Within r²SCAN, BaSrTe₂ (R-3m) (uniaxially strained by -1.5% along [11-20]) is found to have an energy difference ΔE with respect to the unstrained lattice of 1.209 meV atom⁻¹ and a tension-positive uniaxial stress of -0.632 GPa.